According to CHGNet 0.3.0 (machine-learned potential), La2NiHfO6 (R-3, #148) (remark: not the ground state) has a lowest optical-branch frequency at the BZ center (negative for an imaginary mode) of -43.27 cm⁻¹. At the r2SCAN level, Hf7AlC2N2 (Pmm2, #25) shows a maximum first-shell bond length around hafnium of 2.387 angstrom. According to HSE06, Cs2TlCl5 (I4mm, #107) (+1.5% strain applied along the [110] axis) has a calculated minimum direct band gap of 3.718 eV, a hole eff. mass (directional harmonic avg.) of 2.800 mₑ, an E_strained − E_unstrained of 0.066 meV atom⁻¹ and a uniaxial stress σ (positive in tension) of 0.081 GPa. At the HSE06 level, LaSr3Pd (I4mm, #107) shows a bulk modulus of 17 GPa. According to MACE-MPA-0 (machine-learned potential), Mn3FePt2 (P4/mmm, #123) has a formation enthalpy of -0.22 eV/atom. According to PBEsol, RuCo2AgCu4 (R-3m, #166) has an average volume per atom of 12.2 Å^3/atom. According to rev-vdW-DF2, CuSiS2Se (C2/m, #12) (+1.2% equibiaxial strain in (001)) has an electronic density of states near the Fermi level (within about 0.2 eV) of 0.599 states/eV per atom, an E_strained − E_unstrained of 1.459 meV atom⁻¹ and a half-trace of the in-plane stress tensor (compression negative) of 0.956 GPa. At the HSE06+D3(BJ) level, C10H6Br2AgI4N2 (P-1) (at 1 GPa) shows an average volume per atom of 16.6 Å^3/atom. At the r2SCAN level, Ba2Pd4AuBi3 (P-4m2, #115) shows a density of 9.922 g/cm³, a ⟨d_NN⟩ of 2.926 angstrom, a cell parameter a of 4.875 angstrom, a c of 10.73 angstrom and an average distance from the Bi site to the atoms in its nearest-neighbour shell of 2.767 angstrom. At the HSE06 level, H-type La2Si2O7 (+0.75% strain applied along the [010] axis) shows a calculated electronic band gap of 6.81 eV. At the PBEsol level, BeCP2 (I-42d, #122) shows an average volume per atom of 18.8 Å^3/atom. At the GAM level, CsMg3ZnPAs2 (Pmm2, #25) (-1% equibiaxial strain in (010)) (remark: doubtful) shows a hole eff. mass (directional harmonic avg.) of 0.419 mₑ. According to PBEsol, Nd2FeCoO6 (P4/mmm, #123) has a maximum atom-resolved spin moment of 2.942 μ_B. At the LDA+U level, BaCaTi2O6 (Cm, #8) (using the BaSrTi2O6 cell parameters) shows a calculated minimum direct band gap of 2.750 eV. At the MACE-MPA-0 (machine-learned potential) level, Ta3NbO5 (Cm, #8) (remark: doubtful: it relaxed to a cell whose proportions differ from the given one's by over 8%) shows a bulk modulus of 227 GPa. According to rev-vdW-DF2, NbPt2Se3Te3 (P3m1, #156) has an electronic density of states near the Fermi level (within about 0.2 eV) of 0.498 states/eV per atom. According to MS1, CoSb2-type IrN2 has an electron effective mass m* of 1.47 mₑ. According to PET-OMAD-S (machine-learned potential), ScPt5In2 (I4/mmm) (-0.75% biaxial strain in the (001) plane) has an average volume per atom of 16.3 Å^3/atom. At the LDA level, WRhCoCu (F-43m, #216) (remark: doubtful) shows a maximum atom-resolved spin moment of 0.000 μ_B. According to LDA, RbBe4As3 (P4/mmm, #123) (using the CsBe4As3 cell parameters) has a Hill shear modulus of 30.88 GPa, an isotropic Young's modulus in the Voigt–Reuss–Hill (VRH) scheme of 74.84 GPa, a C11 of 134.7 GPa, a C12 of 3.30 GPa and a C13 of 15.59 GPa. According to PBEsol, RbK2Tl3I6 (C2/m, #12) has a hole eff. mass (directional harmonic avg.) of 1.111 mₑ. According to PBEsol, Ca2Rh3Pt (R-3m) has an average volume per atom of 17.5 Å^3/atom. According to PET-OMat-S (machine-learned potential), Ta2W3Ti2 (R-3m) has a lowest optical-branch frequency at the BZ center (negative for an imaginary mode) of 87.21 cm⁻¹. According to PBEsol, Pt4Ni3Sn (I4/mmm) (no spin) has an average volume per atom of 13.8 Å^3/atom.